First-principles data

| Crystal | Space group | Method | Result |
|---|---|---|---|
| Bi₂CdZrO₆ | R3 | HSE06 hybrid DFT | computed minimum direct band gap 4.44 eV; density ρ 7.91 g/cm^3; energy relative to the most stable decomposition products 52 meV per atom |
| La2TaON3 | I4mm | HSE06 hybrid DFT | computed minimum direct band gap 1.79 eV |